HSEsol predicts that TiNb7 (I4/mmm) has a density of states within about 0.2 eV of the Fermi level of 1.294 states/eV per atom.
PBEsol gives the Zr₆C₅O (010) surface (C2/m) (slab thickness = 9.9 Å) a density of states within about 0.2 eV of the Fermi level of 0.444 states/eV per atom.
r2SCAN predicts that the (0001) surface of CoNi3Cu2 (P-3m1) (6.1 Å film) has a density of states within about 0.2 eV of the Fermi level of 0.934 states/eV per atom, a spin polarisation near the Fermi level of -81.31 % and a largest spin moment on one atom of 2.154 μB.
r2SCAN gives the (100) surface of In2GaTe3 (C2/m) (6.4 Å film) a density of states within about 0.2 eV of the Fermi level of 0.382 states/eV per atom.
r2SCAN predicts that Ca3MgIn4 (P4/mmm) has a density of states within about 0.2 eV of the Fermi level of 0.336 states/eV per atom.
optB88-vdW predicts that the IrIn₂ (110) surface (Fm3̄m) (slab thickness = 11.2 Å) (remark: doubtful) has a density of states within about 0.2 eV of the Fermi level of 0.460 states/eV per atom.
HISS gives the ThCr2Si2-type SrRh₂As₂ (101) surface (slab thickness = 7.6 Å) a density of states within about 0.2 eV of the Fermi level of 0.181 states/eV per atom.
LDA gives TiWCu (P4/nmm) a density of states within about 0.2 eV of the Fermi level of 0.523 states/eV per atom.
HSE06 predicts that the (110) surface of Mg3ZnAl (C2/m) (4.2 Å film) (remark: doubtful) has a density of states within about 0.2 eV of the Fermi level of 0.545 states/eV per atom.
MS-PBEl gives the BaCa₂Mg (110) surface (P4/mmm) (slab thickness = 8.3 Å) a density of states within about 0.2 eV of the Fermi level of 1.222 states/eV per atom.
BEEF-vdW gives Ti₅Se₄ (I4/m) a density of states within about 0.2 eV of the Fermi level of 0.775 states/eV per atom.
r2SCAN predicts that a (10-10) film of Ba5Ca (about 13 Å thick ({11-20} on the underlying hexagonal axes), with Mg for the outermost Ba) has a density of states within about 0.2 eV of the Fermi level of 0.987 states/eV per atom.